| formula | symmetry | functional | result |
|---|---|---|---|
| silver tin fluoride AgSnF$_7$ | #8 | HSE06 hybrid DFT | calculated least direct gap 2.51 eV |
| lithium nickel fluoride LiNiF$_2$ | #12 | r2SCAN+U | density 4.13 g/cm³ |